Crystal; Space group; Case; Theory; Mean atomic volume [Å3/atom]
GaAl3P2As2; Pmm2; at 3 GPa; DFT-PBEsol; 20.8
monoclinic PdPtS₄; P2/m; -; rVV10; 18.7